- tetragonal MgTiRu₂ in #123, fixed MgVRu₂ cell: PBEsol intrinsic resistivity at 300 K 15.3 uOhm cm
- rhombohedral Mg₄Rh₃Cu in #166: PET-OMat-S (machine-learned potential) E_form -0.41 eV per atom
- cubic K₂ScRuO₆ in #225: SG4 theoretical bandgap 0.00 eV
- rhombohedral Zr₂Ti₃Al in #166: SevenNet-0 (machine-learned potential) E_form -0.16 eV per atom
- Y₂C electride: HSE06 average DOS within approximately ±0.2 eV of the Fermi level 0.556 states/eV per atom, average vF 2.091 10⁵ m/s
- MoZnAl2 in I-4m2: PET-OMat-S (machine-learned potential) elastic stiffness constant C44 97.76 GPa, νH 0.208, polycrystalline P-wave velocity 6.636 km/s, vt (polycrystal) 4.028 km/s, Debye temperature ΘD from the average sound velocity 539.4 K
- orthorhombic ordered Ba₂In₁.₅Ga₁.₅Si in #44: PBEsol (remark: doubtful: the cell and its end members may not have kept one structure) mixing energy relative to Ba₂Ga₃Si and Ba₂In₃Si in the P6̄m2 structure 7.031 meV/atom
- tetragonal Zr₄CdGa in #97, uniaxially strained by -2% along [110]: PBEsol cell volume per atom 20.6 Å³ per atom
- rhombohedral CdTl₄P₄S in #160, under 1.5 GPa: r2SCAN+SOC cell volume per atom 26.3 Å³ per atom
- foordite SnNb₂O₆: r2SCAN+D3(BJ) lowest Γ-point phonon frequency excluding acoustic modes (imaginary reported as negative) 56.17 cm-1, average ε∞ 6.286, directionally averaged long-wavelength refractive index 2.507
- cubic Be₄IrAl in #216: MS0 E_form -0.61 eV per atom
- tetragonal ordered Pt₄CuZn₀.₅Hg₀.₅ in #139: r2SCAN (remark: without LO-TO splitting) maximum zone-center phonon frequency (no LO-TO splitting) 228 cm-1
- tetragonal Sc₃NiAu₂ in #123: PBEsol E_form -0.70 eV per atom
- cubic BaAsO₃ in #225: SCAN theoretical bandgap 0.60 eV
- trigonal MgPd₃Au₂ in #164: HSE06 cell volume per atom 16.1 Å³ per atom
- RbScCdF6 in P312: HSE06 lowest Γ-point phonon frequency excluding acoustic modes (imaginary reported as negative) 71.76 cm-1
- cubic Mn₃Si in #223: r2SCAN-L net spin moment 0.69 μB/atom
- CdGdNiGe2 in F222: r2SCAN cell volume per atom 18.6 Å³ per atom
- β-Ga2O3 in C2/m, -1.5% biaxial strain in the (010) plane: r2SCAN elastic strain energy 5.646 meV/atom, mean in-plane stress σ∥ (positive = tensile) -5.809 GPa
- monoclinic ordered Sn₀.₅Ge₀.₅ in #12, under 6 GPa: PBEsol cell volume per atom 26.0 Å³ per atom
- rhombohedral BaPdZn₂ in #166: MACE-MPA-0 (machine-learned potential) (remark: without LO-TO splitting) maximum zone-center phonon frequency (no LO-TO splitting) 162 cm-1
- cubic Mn₂CoSn in #216, +2% (111) biaxial strain: MACE-MPA-0 (machine-learned potential) lowest Γ-point phonon frequency excluding acoustic modes (imaginary reported as negative) 134.7 cm-1
- BaAgAuSe2 in Cmme: optPBE-vdW E_form -0.90 eV per atom
- tetragonal Ag₂ZnSiSe₄ in #82: r2SCANh cell volume per atom 24.1 Å³ per atom